First-principles data

Calculations on Mo substituting for V in Ag3VTe4 [Pmn21] (1 in 4) with r²SCAN yield a calculated electronic gap between occupied and empty levels of 0.000 eV.